Calculated properties

Task: estimate the r2SCAN shifted to the HSE06 gap result for In₂O₈PaTa (Cmmm).
Answer: zero-frequency electronic refractive index 2.05, optical dielectric constant 4.22, n at 589 nm 2.10, zero-frequency electronic birefringence Δn(0) 0.186, optical birefringence at 589 nm 0.201 and ν_d 32

Task: estimate the r2SCAN+U+rVV10 shifted to the HSE06 gap result for Cs2LiFeBr6 (Fm-3m).
Answer: zero-frequency electronic refractive index 2.00, optical dielectric constant 3.98, n at 589 nm 2.18, direct absorption onset at α = 1 μm⁻¹ 2.52 eV, theoretical absorption threshold measured from the band-gap energy 0.21 eV and direct absorption onset at α = 10 μm⁻¹ 2.77 eV

Q: What does r2SCAN shifted to the HSE06 gap give for Na2Si3P3 (C2/m)?
A: The zero-frequency electronic refractive index is 2.80, the optical dielectric constant is 7.85, the n at 589 nm is 3.15, the zero-frequency electronic birefringence Δn(0) is 0.293, the optical birefringence at 589 nm is 0.369 and the direct absorption onset at α = 1 μm⁻¹ is 2.23 eV.

Q: What does r2SCAN shifted to the HSE06 gap give for LaLi₃Pu₂S₆ (C2/m)?
A: The zero-frequency electronic refractive index is 2.32, the optical dielectric constant is 5.36, the n at 589 nm is 2.46, the zero-frequency electronic birefringence Δn(0) is 0.204, the optical birefringence at 589 nm is 0.284 and the direct absorption onset at α = 1 μm⁻¹ is 2.54 eV.

Q: What does r2SCAN+rVV10 shifted to the HSE06 gap give for RbC₆HO₄Cl₂·2H₂O (P2₁/c)?
A: The zero-frequency electronic refractive index is 1.89, the optical dielectric constant is 3.57, the n at 589 nm is 2.37, the zero-frequency electronic birefringence Δn(0) is 0.266, the optical birefringence at 589 nm is 0.920 and the direct absorption onset at α = 1 μm⁻¹ is 2.02 eV.

Task: estimate the r2SCAN+U shifted to the HSE06 gap result for LiGd2FeO6 (R-3).
Answer: zero-frequency electronic refractive index 2.52, optical dielectric constant 6.33, n at 589 nm 2.77, zero-frequency electronic birefringence Δn(0) 0.018, optical birefringence at 589 nm 0.007 and ν_d 6.0

Q: What does r2SCAN shifted to the HSE06 gap give for Li₄MgO₆Po (C2)?
A: The zero-frequency electronic refractive index is 1.91, the optical dielectric constant is 3.64, the n at 589 nm is 1.97, the zero-frequency electronic birefringence Δn(0) is 0.034, the optical birefringence at 589 nm is 0.037 and the ν_d is 21.

Task: estimate the r2SCAN+rVV10 shifted to the HSE06 gap result for C₉H₁₀N₂O₄ (P1̄).
Answer: zero-frequency electronic refractive index 1.87, optical dielectric constant 3.49, n at 589 nm 1.98, zero-frequency electronic birefringence Δn(0) 0.604, optical birefringence at 589 nm 0.735 and ν_d 7.8